PBE+D3 gives triclinic Cd₃HgZn₂Te₆ (space group P1) (remark: doubtful: it includes the strain energy of another functional's geometry) an E_f of -0.36 eV per atom.
PBE gives ScAlN2 (space group Cm) a unit-cell parameter a of 17.61 Å, a lattice parameter b of 3.330 Å, a length of lattice vector c of 5.094 Å and a ∠(a, c) of the conventional cell of 90.11 degrees.
r2SCAN+D3(BJ) predicts that an atomically thin sheet of orthorhombic Cu₂WP₂Cl₂ (space group Fmm2) (number of layers: 4) has a cleaving energy of 0.44 J/m^2.
rev-vdW-DF2 predicts that an atomically thin sheet of orthorhombic ordered W₀.₅Mo₀.₅O₃ (space group Pmn2₁) (number of layers: 2) has an avg. NN distance rNN of 1.787 Å, a thickness excluding van der Waals radii of 13.53 Å and an average interlayer distance d of 7.205 Å.
PBE predicts that the CsCl-type LiAg(110) surface (t_film = 11.2 Å) has an E_vac − EF of 3.51 eV.
PBEsol predicts that a Pt-on-Cu substitution (Pt_Cu) (site 2 of 2) in orthorhombic Ni₃Cu₃Sn₂ (space group Pmm2) (1 out of 12) has a density of states within about 0.4 eV of the Fermi energy of 0.528 states/eV per atom.
r2SCAN+D3(BJ)-ATM gives the C54 titanium digermanide(100) surface (space group Fddd) (t_film = 4.9 Å) a γ_surf of 1.16 J/m^2.
PBE+D3(BJ) gives monoclinic Sn₃S₄Se₂ (space group Cm) an E_f of -0.47 eV per atom.
HSEsol predicts that the monoclinic Cd₂Hg₃Se₂Te₃(010) surface (space group Cm) (t_film = 6.9 Å) has a computed band gap Eg of 1.66 eV.
PBE gives the (101) surface of CuO (space group P42/mmc) (5.1 Å film) a density of states within about 0.2 eV of the Fermi energy of 0.722 states/eV per atom.
PBE gives a neutral Zn-on-Al antisite defect (Zn_Al) in tetragonal Ni₃Zn₂Al (space group P4/mmm) (simulation box of 24 atoms) a density of states within about 0.4 eV of the Fermi energy of 0.458 states/eV per atom.
LDA gives the (001) surface of rock-salt HfN (space group Fm-3m) (13.5 Å film) a density of states within about 0.2 eV of the Fermi energy of 0.277 states/eV per atom.
PBE predicts that the (101̄0) facet of hexagonal carborundum (SiC) (space group P6₃/mmc) (t_film = 12.5 Å) has a density of states within about 0.2 eV of the Fermi energy of 0.374 states/eV per atom.
PBEsol predicts that an atomically thin sheet of BiSb₃Se₄Te₂ has an EA of 4.72 eV.
LAK predicts that a neutral C interstitial defect (Cᵢ) in hexagonal Hf₃Cu₄Ge₂ (space group P6̄2m) (simulation box of 27 atoms) has a density of states within about 0.4 eV of the Fermi energy of 0.264 states/eV per atom.
PET-OMat-S (machine-learned potential) gives the orthorhombic InGa₂PSb₂(010) surface (space group Imm2) (t_film = 6.4 Å) a γ_surf of 0.49 J/m^2.